monoclinic ZrO$_2$, Ag dopant on a Zr site (AgZr), charge 0, spin 1/2, about C1 symmetry, nucleus: Zr with 7 O at 2.06 to 2.25 Å, 4.76 Å from the atom with the most spin
functional: r²SCAN on HSE06 geometries
remark: a lower, rearranged state exists
⁹¹Zr quadrupole coupling constant C$_Q$: -32.0 MHz
site spin magnetisation (Voronoi-cell integration): 0.002 electrons